First-principles data

HSE06 run on BeSiB₂As₄ in I4̄ finished: computed minimum direct band gap = 1.59 eV, computed energy gap including spin-orbit interaction = 1.34 eV, density = 4.64 g/cm3, E_hull (compound itself excluded from the hull) = 74 meV/atom
r2SCANh run on FrGaSiO₄ in Pna2₁ finished: ΔHf = -2.56 eV/atom